Calculated properties

Q: What does r2SCAN+rVV10 give for KAl(SO4)2 in P-3?
A: The formation energy is -2.1 eV/atom.

Task: estimate the DFT-r2SCAN result for ZrTiNi in Cmcm.
Answer: formation energy -0.3 eV/atom

Task: estimate the HSEsol result for NaZnSb in P6̄m2, No. 187.
Answer: formation energy -0.3 eV/atom

Task: estimate the DFT-PBE result for Rb2PtS2 in Immm.
Answer: formation energy -0.9 eV/atom

Task: estimate the HSEsol result for Cs2AgTaS4 in Fddd.
Answer: formation energy -1.2 eV/atom

Task: estimate the DFT-r2SCAN result for Mn₄FeSb₄ in P6̄m2, No. 187.
Answer: formation energy -0.1 eV/atom

Q: What does DFT-r2SCAN give for Ca₂Au₉Zn₈ in R3̄m, No. 166?
A: The formation energy is -0.3 eV/atom.

Task: estimate the DFT-r2SCAN result for Ba₂CrRuO₆ in P3̄m1, No. 164.
Answer: formation energy -2.4 eV/atom

Q: What does r2SCAN+U give for Ba6Mo2Tc3O18 in R-3m?
A: The formation energy is -2.6 eV/atom.

Task: estimate the DFT-r2SCAN result for PdTl₂Pb₅ in I4/m, No. 87.
Answer: formation energy -0.1 eV/atom

Q: What does DFT-r2SCAN give for ScGaF₆ in Imma, No. 74 (NM calculation)?
A: The formation energy is -3.6 eV/atom.

Task: estimate the DFT-r2SCAN result for Fe₃As in Fm3̄m, No. 225.
Answer: formation energy 0.1 eV/atom

Q: What does DFT-r2SCAN give for SrCaSi₂N₄ in P2₁, No. 4?
A: The formation energy is -1.4 eV/atom.

Task: estimate the r2SCAN+U result for LiCu₂CoO₄ in P2/m, No. 10.
Answer: formation energy -1.2 eV/atom

Q: What does r2SCAN+D4 give for AlOF in R3m, No. 160?
A: The formation energy is -3.5 eV/atom.

Task: estimate the DFT-r2SCAN result for Li₃AsF₆ in C2/m, No. 12.
Answer: formation energy -2.8 eV/atom

Task: estimate the DFT-r2SCAN result for FeAsP in P2/m.
Answer: formation energy -0.2 eV/atom

Task: estimate the DFT-PBE result for β-LiAsSe₂.
Answer: formation energy -0.6 eV/atom

Q: What does r2SCAN+rVV10 give for Cs₂SrSnI₆ in Fm3̄m, No. 225?
A: The formation energy is -1.4 eV/atom.

Task: estimate the DFT-r2SCAN result for SmHS in P6₃/mmc, No. 194.
Answer: formation energy -1.8 eV/atom

Task: estimate the DFT-r2SCAN result for TaP in P6̄m2, No. 187.
Answer: formation energy -1.0 eV/atom

Q: What does r2SCAN+rVV10 give for CrVS3 in R-3?
A: The formation energy is -1.1 eV/atom.

Q: What does r2SCAN+U give for TaV₃O₆ in R3, No. 146?
A: The formation energy is -2.7 eV/atom.

Q: What does DFT-r2SCAN give for Li₃NdAs₂ in P3̄m1, No. 164?
A: The formation energy is -1.2 eV/atom.